Formula, Symmetry, Functional, ΔH_f [eV atom⁻¹], lab value
Ba2CuH6, Fm-3m, DFT (r2SCAN), -0.38, -
GaLiZn2, Fm-3m, DFT-PBE, -0.15, -
HInPbSr, P6_3mc, DFT (r2SCAN), -0.42, -
AgRb2S4Ta, Fddd, r2SCAN+rVV10, -1.21, -
Cd3PbO, Pm-3m, r2SCAN+rVV10, -0.22, -
CeF6Li2, P-31m, r2SCAN+rVV10, -3.66, -
PbUO4, R-3m, DFT (r2SCAN), -2.65, -
Cu4MgS3, P-43m, hybrid DFT (HSE06), -0.24, -
BiLaO6W, Pc, DFT (r2SCAN), -2.53, -
Tl2PbI4, Cmmm, r2SCAN+rVV10, -0.69, -
rock-salt ScAs, Fm-3m, DFT-PBEsol, -1.42, "formation enthalpy = -65.2 kcal/mol, or -1.41 eV/atom (NaCl structure)"
C2N4SrZn, Cmc2_1, DFT (r2SCAN), -0.57, -